{"compound": "ZnSnO2", "space_group": "P4mm, tetragonal", "method": "DFT-PBE", "remark": "doubtful: it includes the strain energy of another functional's geometry", "enthalpy of formation [eV per atom]": -1.1}